r²SCAN run on niobium oxyphosphate (I-4m2, #119) finished: density = 4.12 g/cm³, energy above competing phases = 35 meV/atom, cohesive energy = 6.07 eV/atom
r2SCAN+U run on vanadium sesquioxide (C2/c, #15) finished: density = 4.91 g/cm³, energy above competing phases = -47 meV/atom; vs experiment: V2O3 (corundum, R-3c): density = 4.87 g/cm³ (given as specific gravity)
r2SCAN+rVV10 run on NiSb2Te5 (R-3) finished: density = 6.39 g/cm³, energy above competing phases = 40 meV/atom, cohesive energy = 3.01 eV/atom, states at Fermi level = 0.33 per eV per atom
r2SCAN+rVV10 run on MgMn2Rh2P4 (P2_1/m, #11) finished: density = 5.77 g/cm³, energy above competing phases = 155 meV/atom, cohesive energy = 4.43 eV/atom, states at Fermi level = 0.42 per eV per atom
r2SCAN+rVV10 run on CuAu2GeP2 (Pc, #7) finished: density = 9.02 g/cm³, energy above competing phases = 56 meV/atom, cohesive energy = 3.90 eV/atom, states at Fermi level = 0.21 per eV per atom
r2SCAN+U+rVV10 run on BiTi2O5 (C2/m) finished: density = 6.14 g/cm³, energy above competing phases = 50 meV/atom
r²SCAN run on Nb3N (P2_1/m, #11) finished: density = 8.08 g/cm³, cohesive energy = 6.68 eV/atom, states at Fermi level = 0.554 per eV per atom
r2SCAN+U+rVV10 run on MnInO(AsO4) (P1, #1) finished: density = 5.36 g/cm³, energy above competing phases = 4 meV/atom
r²SCAN run on ZrMnSb (F-43m, #216) finished: density = 7.04 g/cm³, energy above competing phases = 243 meV/atom, cohesive energy = 4.12 eV/atom, states at Fermi level = 0.72 per eV per atom
r²SCAN run on La2WO5 (P4/m, #83) finished: density = 7.37 g/cm³, energy above competing phases = 18 meV/atom, cohesive energy = 6.96 eV/atom
r²SCAN run on NbGe3 (P4_2/mnm, #136) finished: density = 6.32 g/cm³, energy above competing phases = 292 meV/atom, cohesive energy = 4.47 eV/atom, states at Fermi level = 0.38 per eV per atom
r²SCAN run on CrIr2 (P4/mmm), no spin finished: density = 18.14 g/cm³, cohesive energy = 6.00 eV/atom, states at Fermi level = 1.157 per eV per atom
r2SCAN+rVV10 run on Ru3As2 (P2_1/c, #14) finished: density = 10.26 g/cm³, energy above competing phases = 74 meV/atom, cohesive energy = 5.45 eV/atom, states at Fermi level = 0.53 per eV per atom
r²SCAN run on CoAl2Si (P2_1/c, #14) finished: density = 4.35 g/cm³, energy above competing phases = 59 meV/atom, cohesive energy = 4.44 eV/atom, states at Fermi level = 0.29 per eV per atom
r2SCAN+rVV10 run on Rb2PdCr2Te4 (P4_2/nnm, #134) finished: density = 5.38 g/cm³, energy above competing phases = 95 meV/atom, cohesive energy = 3.25 eV/atom, states at Fermi level = 0.58 per eV per atom
r²SCAN run on SrSnO (P21/m) finished: density = 5.08 g/cm³, energy above competing phases = 82 meV/atom, cohesive energy = 4.53 eV/atom, states at Fermi level = 0.02 per eV per atom
r²SCAN run on Ag2InAlO4 (R-3m, #166) finished: density = 7.10 g/cm³, energy above competing phases = 171 meV/atom, cohesive energy = 4.43 eV/atom
r²SCAN run on Al4Ge3 (Fd-3m, #227) finished: density = 3.58 g/cm³, energy above competing phases = 125 meV/atom, cohesive energy = 3.59 eV/atom, states at Fermi level = 0.17 per eV per atom
r²SCAN run on Co2MnSi (Cmcm, #63) finished: density = 7.62 g/cm³, energy above competing phases = 57 meV/atom, cohesive energy = 4.77 eV/atom, states at Fermi level = 0.27 per eV per atom
r2SCAN+U run on Ba11Fe6O8(AsO4)8 (C2/m, #12) finished: density = 4.86 g/cm³
r2SCAN+U run on LaCo2F7 (P2_12_12_1, #19) finished: density = 4.82 g/cm³, energy above competing phases = 77 meV/atom
r2SCAN+rVV10 run on GeTa4W4S16 (C2/m, #12), no spin finished: density = 7.20 g/cm³, cohesive energy = 5.81 eV/atom, states at Fermi level = 0.316 per eV per atom
r²SCAN run on La2HfO4 (Pmm2, #25) finished: density = 6.97 g/cm³, energy above competing phases = 80 meV/atom, cohesive energy = 7.06 eV/atom, states at Fermi level = 0.08 per eV per atom
r²SCAN run on Fe4Be23B4 (R-3m, #166) finished: density = 3.36 g/cm³, energy above competing phases = 32 meV/atom, cohesive energy = 4.30 eV/atom, states at Fermi level = 0.19 per eV per atom